Calculated properties

Within LDA, Zr2InAs (Cm) is found to have a theoretical energy gap of 0.00 eV.
SnGe3 (R-3m) was studied in HSE12, where its theoretical energy gap equals 0.00 eV.